Calculated properties

Hf5CN4 (space group R-3m), dilute limit of Si doping by r2SCAN meta-GGA -> heat of solution of Si 2.20 eV, heat of solution of Si at saturation 2.75 eV, change of volume by one atom of Si 13.6 Å³
CoGaGe2 (space group Cmcm), dilute limit of Si doping by r2SCAN meta-GGA -> heat of solution of Si -0.27 eV, heat of solution of Si at saturation 0.48 eV, change of volume by one atom of Si -3.5 Å³
HfTa5C5 (space group C2/m), dilute limit of Si doping by r2SCAN meta-GGA -> heat of solution of Si 3.10 eV, heat of solution of Si at saturation 3.81 eV, change of volume by one atom of Si 10.4 Å³
FeCo6 (space group C2/m), dilute limit of Si doping by r2SCAN meta-GGA -> heat of solution of Si -0.79 eV, heat of solution of Si at saturation 0.43 eV, change of volume by one atom of Si -1.5 Å³